DFT (r2SCAN) gives Y3ScAu4 in P4/mmm a mass density of 10.33 g/cc, an average nearest-neighbour interatomic distance of 3.035 angstrom, a unit-cell parameter a of 3.532 angstrom, a c lattice constant of 14.17 angstrom and an Au-site bond length averaged over the 14 nearest neighbours of 3.266 angstrom.
DFT (r2SCAN) gives TiMoN in P4/mmm a mass density of 7.289 g/cc, an average nearest-neighbour interatomic distance of 2.079 angstrom, a unit-cell parameter a of 2.911 angstrom, a c lattice constant of 4.242 angstrom and a Mo-site bond length averaged over the 2 nearest neighbours of 2.121 angstrom.